First-principles data

At the ωB97M-V/SMD//B3LYP-D4 with no outer waters level, [WO<sub>3</sub>(C<sub>2</sub>H<sub>3</sub>NO<sub>2</sub>)]²⁻(aq) (distorted trigonal bipyramidal, singlet, ligand bound by 1 O on N and 1 carbonyl O; ligand, in any protonation state: acetohydroxamate) shows a Wiberg bond order from W to the ligand's O on N of 0.61, a Wiberg bond order of the W–O bond to the ligand's carbonyl group of 0.39, a smallest W–O(oxo) WBI of 1.40 and a highest Wiberg bond index between tungsten and an oxo oxygen of 1.41.